When MgF2 (rutile, P42/mnm) is measured, the shear modulus is 55.06 GPa (polycrystal, 298 K, ultrasonic pulse). When MgF2 (tetragonal, P42/mnm) is measured, the Young's modulus is 138.5 GPa. When α-PbO2-type magnesium fluoride is calculated with r²SCAN, the shear modulus is 53 GPa and the Young's modulus is 136 GPa.